Calculated properties

| compound | space group | system | expt. | functional | remark | result |
|---|---|---|---|---|---|---|
| (010)-oriented PtNi₃Si₄ surface | P2₁/m | 5.1 Å thick | - | r2SCAN+rVV10 | - | electronic density of states near the Fermi level (within about 0.2 eV) 0.425 states/eV per atom |
| Mg₂Co₃Ga | - | (10-10) film, around 8 Å in thickness, indices relative to the ordered structure's axes, outermost Co exchanged for Cu | - | HSE06 hybrid DFT | doubtful | vacuum work function 3.61 eV |
| hexagonal digallium trisulfide | P6₁ | Te_Ga defect (site 1 of 2), 1/12 substitution | undoped Ga2S3 (Cc): band gap = 3.2 eV | r2SCAN+SOC | - | theoretical largest energy gap near the Fermi level 0.784 eV; theoretical electronic gap between occupied and empty levels 0.000 eV |
| ScHf₄N₅ | C2/m | O_N defect (site 1 of 3), 1/15 substitution | - | r2SCAN+D3(BJ)-ATM | - | substitution energy -0.83 eV |